{"formula": "IrLaNi", "sg": "Imma", "xc": "r²SCAN", "bare Drude plasma energy [eV]": 3.48, "lowest bare plasma energy over all polarisations [eV]": 3.05, "lowest bulk plasmon energy [eV]": 12.82, "localized surface plasmon resonance quality factor −ε_1/ε_2 at 633 nm": 0.27, "solar absorptance at zero transmittance [%]": 40, "daylight transmittance of a 10 nm film [%]": 24}
{"formula": "CrMn4Ga", "sg": "C2/m", "xc": "r²SCAN", "average Cr Bader charge [e]": 0.18, "average Mn Bader charge [e]": 0.10, "average Ga Bader charge [e]": -0.57}
{"formula": "GaNSnY4", "sg": "Cmcm", "case": "119Sn Mössbauer spectrum", "xc": "r²SCAN", "Sn Mössbauer isomer shift with respect to CaSnO3 or SnO2 [mm/s]": 1.73, "electric quadrupole splitting at the tin nucleus [mm/s]": 0.53, "Sn-site V_zz [×10²¹ V/m²]": -6.37, "EFG asymmetry (Sn)": 0.01}
{"formula": "BaCoNd2O5", "sg": "Immm", "xc": "r²SCAN+U shifted to the HSE06 gap", "zero-frequency electronic refractive index": 2.06, "ε_∞": 4.25, "589 nm refractive index": 2.11, "optical birefringence (λ → ∞)": 0.030, "birefringence at 589 nm": 0.036, "Abbe number (ν_d)": 30}
{"formula": "PdBr2", "sg": "C2/c", "xc": "r²SCAN+rVV10", "NN Pd–Br separation [angstrom]": 2.45}
{"formula": "Sr4Hf3TiO12", "sg": "P-1", "xc": "r²SCAN", "volume [A^3/atom]": 13.2}
{"formula": "BaAl3", "sg": "Pmma", "xc": "r²SCAN", "formation enthalpy [eV/atom]": -0.24}
{"formula": "Ga4Ir5La2", "sg": "Fmmm", "xc": "r²SCAN", "absolute value of the nuclear quadrupole coupling constant of gallium [MHz]": 44.3, "highest-frequency Ga NQR line [MHz]": 23.6}
{"formula": "PbAlOsO6", "sg": "P312", "xc": "HSE06", "calculated E_g [eV]": 0.61}
{"formula": "Hf2ScTe4", "sg": "C2/m", "xc": "r²SCAN+rVV10", "maximum ρλ over the transport axes [×10⁻¹⁶ Ω m²]": 84.1}
{"formula": "Ag3Al4Zn4", "sg": "P-1", "xc": "r²SCAN", "unscreened plasma frequency [eV]": 7.30, "Fermi-surface rms average of v_F [×10⁵ m/s]": 10.5, "bulk resistivity × electron mean free path [×10⁻¹⁶ Ω m²]": 10.4, "ħω_p,min [eV]": 6.40, "maximum plasma frequency [eV]": 8.38, "resistivity–mean free path product along the best axis [×10⁻¹⁶ Ω m²]": 8.31}
{"formula": "Ca2La3Ru", "sg": "Immm", "case": "99Ru Mössbauer spectrum", "xc": "r²SCAN", "isomer shift (IS) at the Ru site relative to Ru metal [mm/s]": 0.36, "ruthenium nuclear quadrupole coupling e²Qq [mm/s]": 0.10, "Ru-site V_zz [×10²¹ V/m²]": 1.31, "EFG asymmetry (Ru)": 0.00}
{"formula": "Sc6As2P3Te", "sg": "C2/m", "xc": "r²SCAN", "single-crystal elastic constant C46 [GPa]": -8.0}
{"formula": "PdRhV2", "sg": "P4/mmm", "xc": "r²SCAN", "volume [A^3/atom]": 13.8}
{"formula": "Ba2BiNa3Sb2Sr", "sg": "Amm2", "xc": "r²SCAN+rVV10", "avg. Bader vol. (Na) [Å^3]": 11.0, "avg. Bader vol. (Ba) [Å^3]": 31.9, "avg. Bader vol. (Sr) [Å^3]": 23.6, "avg. Bader vol. (Bi) [Å^3]": 68.2, "avg. Bader vol. (Sb) [Å^3]": 59.5}
{"formula": "Ta3Sb2S6", "sg": "P63/mcm", "xc": "r²SCAN", "average Ta Bader charge [e]": 1.70, "average Sb Bader charge [e]": 0.49, "average S Bader charge [e]": -1.02}